Pd3MoTi2Ge3 (space group Amm2, #38) by HSE03 → volume 15.3 Å³/atom
ordered Mg0.5Zn0.5O (space group Pmn21, #31) by DFT-PBEsol → formation energy -2.04 eV/atom
Ir2TiCa (space group P4/mmm, #123) by DFT-r2SCAN → resistivity at 300 K 5.2 μΩ cm
MgLaAsO (space group P4/nmm, #129) by DFT-PBEsol → theoretical smallest direct gap 1.226 eV
Lu3Li2NaS6 (space group C2/m, #12) by DFT-PBEsol → formation energy -1.87 eV/atom
Ti2W2S7Se (space group P3m1, #156) by r2SCAN+D3(BJ) → density of states within about 0.4 eV of the Fermi level 0.253 states/eV per atom
Ta4Ti (space group R-3m, #166) by EAM (force field) (remark: without LO-TO splitting) → highest zone-center phonon 227 cm-1
MoIr2Zn (space group Cmmm) by PBEsol+DMFT → largest lasting moment of a d shell in the paramagnet 0.088 μB, largest instantaneous moment of a d shell 1.752 μB, mass enhancement of the quasiparticles 1.042